DFT results

AgH4MoNO4 (No. 82) / vdW-DF-C09 (remark: doubtful) / harmonic average of the effective mass of holes over crystal directions 5.296 m0
Mg2Al2S2Se3 (No. 164) / r²SCAN+D3(BJ) / harmonic average of the effective mass of holes over crystal directions 0.586 m0
ZnGeN2 (R-3m) / HLE17 / harmonic average of the effective mass of holes over crystal directions 0.749 m0
Na2MoF5 (No. 123) / DFT (LDA) (remark: not the ground state; doubtful: the gap is so narrow that the bands may be inverted) / harmonic average of the effective mass of holes over crystal directions 4.956 m0